Simulation summary

Crystal, System, Theory, Remark, Quadrupole coupling C_Q of ¹⁷O [MHz], Field-gradient asymmetry η
a-InGaZnO4 cooled at a rate of 270 × 10¹² K/s, "O atom (bonded to 2 In and 1 Zn; 3.26 Å from the defect) at an O vacancy holding one H (charge +1; as H on metal; the missing O was bonded to 1 In and 3 Zn; nearest metals Zn at 1.9 Å, Zn at 1.9 Å, Zn at 2.3 Å, In at 2.4 Å and Ga at 3.6 Å)", r2SCAN, such values missed their lab check; a learned potential made the glass, 5.37, 0.68